First-principles data

Compound & Space group & Case & Theory & Remark & VBM depth below vacuum [eV] \\
\hline
CdZn$_{2}$STe$_{2}$ & I$\bar{4}$m2 & (100)-oriented surface, film thickness 6.3 Å & r2SCAN & - & 5.3 \\
Sn$_{2}$HfSiO$_{6}$ & R3 & two-dimensional (2D) nanosheet, 4 ML & rMS-RPBEl & doubtful & 4.4 \\
ordered Ge$_{0.75}$Si$_{0.25}$ & I$\bar{4}$2d & (110)-oriented surface, film thickness: 7.9 Å, termination: H & HISS & - & 5.1 \\
ordered Mg$_{0.5}$Cd$_{0.25}$Zn$_{0.25}$S & Cm & (010)-oriented surface, film thickness 8.0 Å & PBEsol & - & 6.3 \\
ordered PtS$_{1.5}$Se$_{0.5}$ & - & tellurium incorporated on the sulfur sublattice (site 1 of 3) in a sheet, 8.33% Te doping & HSEsol & doubtful & 6.4 \\
CaPb$_{2}$O$_{2}$Cl$_{2}$ & - & two-dimensional (2D) nanosheet & LDA & - & 6.4 \\
SrGe$_{2}$I$_{6}$ & C2/m & two-dimensional (2D) nanosheet, 1L & HSE12 & - & 6.8 \\
CsClF6 & R-3 & (11-20) surface, 3.9 Å film & PBEsol & - & 7.8 \\
ordered Mg$_{0.5}$Hg$_{0.5}$S & Pna2$_{1}$ & (010)-oriented surface, film thickness 4.1 Å & AM05 & - & 6.1 \\
tungsten dioxydichloride & Cc & two-dimensional (2D) nanosheet, 3 ML & MGGAC & - & 8.7 \\
RhGaSe$_{3}$ & - & neutral vacant selenium site (next to 1 Ga and 3 Rh) in a sheet, 20-atom simulation cell & SCAN & doubtful & 5.3 \\
ordered HfS$_{1.5}$Se$_{0.5}$ & P$\bar{3}$m1 & two-dimensional (2D) nanosheet, 2 ML & r²SCAN+rVV10 & - & 6.4 \\